| Crystal | Space group | Case | Method | Remark | Result |
|---|---|---|---|---|---|
| HfPo(11-20) slab | P6<sub>3</sub>/mmc | 3.7 Å film | r2SCAN | - | average DOS within approximately ±0.4 eV of the Fermi level 1.307 states/eV per atom |
| AgRuSn<sub>4</sub> | Fmmm | As-on-Sn substitution (As<sub>Sn</sub>), 1 in 16 | HSE06 | - | average DOS within approximately ±0.4 eV of the Fermi level 0.262 states/eV per atom |
| Al<sub>4</sub>CoCuNi<sub>2</sub> | R-3m | neutral vacant Cu site (Va<sub>Cu</sub>), 32-atom cell, from the pure elements | SevenNet-l3i5 (machine-learned potential) | - | E<sub>form</sub> 0.1 eV |
| CdO<sub>3</sub>Sr<sub>2</sub> | Imm2 | Ga-on-Cd substitution (Ga<sub>Cd</sub>), 1 in 5 | r2SCAN | doubtful: it includes the strain energy of another functional's geometry | energy of substitution -0.5 eV |
| TeTi | P4/nmm | neutral vacant Ti site (Va<sub>Ti</sub>), 32-atom cell | r2SCAN+D3(BJ) | - | average DOS within approximately ±0.4 eV of the Fermi level 0.534 states/eV per atom |
| FeIr3Ga2 | P4/mmm | (101) surface, 8.5 Å film | optB88-vdW | - | average DOS within approximately ±0.2 eV of the Fermi level 0.647 states/eV per atom; electron spin polarization in an energy window around E<sub>F</sub> -26.13 %; highest spin magnetic moment among all atomic sites 3.022 μ_B |
| Ag<sub>2</sub>Se(010) slab | Pnma | 4.8 Å film | HSE06 | - | ionization potential 6.2 eV |
| Zr2Ir | I4/mcm | neutral Ir vacancy, 24-atom cell | r2SCAN | - | average DOS within approximately ±0.4 eV of the Fermi level 1.086 states/eV per atom |
| ClGdH<sub>2</sub>O<sub>2</sub> | P2<sub>1</sub>/m | Hf-on-Gd substitution (Hf<sub>Gd</sub>), 1 in 4 | HSE06 | - | cell spin magnetic moment 20 μ_B; highest spin magnetic moment among all atomic sites 6.947 μ_B |
| HfCo6Ge4Si2 | P312 | Pb substituting for Ge (site 1 of 3), 1 in 12 | LDA | doubtful: the cells may differ in a second way, such as a distortion that only some of them made, so their differences needn't come from the stated change | average DOS within approximately ±0.4 eV of the Fermi level 0.685 states/eV per atom |
| SrBi2O6 | P-31m | Ba substituting for Sr, 1 in 6 | PBEsol | - | energy of substitution 0.1 eV |
| Rh<sub>7</sub>Ru<sub>5</sub> | P2/m | Pd-on-Rh substitution (Pd<sub>Rh</sub>) (next to 5 Rh and 7 Ru), 1 in 14 | PBEsol | - | energy of substitution 0.4 eV |
| Ca<sub>2</sub>Cu<sub>3</sub>O<sub>5</sub> | Cmmm | Y-on-Ca substitution (Y<sub>Ca</sub>), 1 in 8 | r2SCAN+D3(BJ) | - | average DOS within approximately ±0.4 eV of the Fermi level 0.238 states/eV per atom |
| Cs<sub>3</sub>FH<sub>2</sub> | I4/mmm | - | HSE06 | - | lattice parameter a 4.426 Å; c 18.77 Å; density 3.790 g/cm^3; mean nearest-neighbour (NN) spacing 3.083 Å; minimum atomic pair distance r<sub>min</sub> 3.055 Å |
| Ba<sub>3</sub>O<sub>9</sub>ScTi<sub>2</sub> | P-3m1 | neutral vacant O site (Va<sub>O</sub>) (next to 1 Sc and 1 Ti), 30-atom cell, from the pure elements | MACE-MPA-0 (machine-learned potential) | - | E<sub>form</sub> 1.0 eV |
| CdF<sub>6</sub>K<sub>2</sub>Na(100) slab | I4/m | 9.0 Å film | r2SCAN+SOC | doubtful: it includes the strain energy of another functional's geometry | γ<sub>surf</sub> 0.4 J/m^2 |
| B<sub>2</sub>Hf<sub>2</sub>In | Cmmm | - | PBEsol | - | bulk elastic modulus 127 GPa |
| Mg<sub>2</sub>Mo<sub>3</sub>O<sub>8</sub> | P6<sub>3</sub>mc | Mn-on-Mg substitution (Mn<sub>Mg</sub>) (4-fold site), 1 in 4 | B1WC | doubtful: the cells may differ in a second way, such as a distortion that only some of them made, so their differences needn't come from the stated change | computed largest gap near E<sub>F</sub> 1.933 eV; computed occupied-unoccupied gap 1.933 eV |
| AlFeRuTa | F-43m | neutral vacant Fe site (Va<sub>Fe</sub>), 32-atom cell | PBEsol | - | computed occupied-unoccupied gap 0.000 eV |
| CdHg<sub>2</sub>S<sub>3</sub>SeZn | Pm | - | PBEsol | - | aggregate shear-wave velocity V<sub>S</sub> 1.696 km/s; Debye temperature Θ<sub>D</sub> from the average sound velocity 196.2 K |
| CrHfN<sub>3</sub>Ti | P3m1 | neutral vacant Ti site (Va<sub>Ti</sub>), 24-atom cell, from the pure elements | vdW-DF2 | not the ground state; doubtful: it includes the strain energy of another functional's geometry | E<sub>form</sub> 1.9 eV |
| AlZnZr<sub>2</sub>(100) slab | I4/mmm | 4.3 Å film | PET-OMat-S (machine-learned potential) | - | γ<sub>surf</sub> 1.4 J/m^2 |
| Al<sub>3</sub>HfNi<sub>4</sub> | P4/mmm | neutral vacant Hf site (Va<sub>Hf</sub>), 32-atom cell | r2SCAN+SOC | - | average DOS within approximately ±0.4 eV of the Fermi level 0.558 states/eV per atom |
| NbNiRh(100) slab | Amm2 | 5.8 Å film | HSE06 | doubtful: it includes the strain energy of another functional's geometry | γ<sub>surf</sub> 2.5 J/m^2 |